Simulation summary

We ran r2SCAN+rVV10 on a C atom (in C3H7Cl2Si; bonded to 3 H and C) of the adsorbed product of the step O-H* + Si(nPr)Cl3 → O-Si(nPr)Cl2* + HCl on a-SiO2 (4.1 OH/nm²) (θ = 0.69 nm⁻²) (remark: one small patch, and a learned potential made the glass; the surface is metastable, as it has a lower form; the product may have lower forms) and found that its bond length C-H is 1.09 Å, its bond length C-C is 1.52 Å and its height above the adsorbate-free surface's top heavy atom is 2.1 Å.